Simulation summary

Calculations on the gas-phase abstraction GaF3 + GeH3 → GaF2 + GeH3F with ωB97X-D3(BJ) yield a Hirshfeld atomic charge of gallium in product 1 of 0.60 e, a Ge-F distance (new bond, second product) of 1.75 Å, a Mayer bond order of the new Ge-F bond in the second product of 0.92 and a charge on the germanium centre in the second product by Hirshfeld partitioning of 0.41 e.